{"compound": "regular near-interface Ge-Ge bond in a nitrided-GeO2/Ge(001) stack", "system": "0.1 Å deep in the a-GeO2 layer measured from interface 2, bonded to 3 Ge and 1 O", "method": "TASK", "remark": "one site in one model; shallow levels aren't counted", "thermodynamically stable charge state across the entire band gap of Ge [e]": 0.00}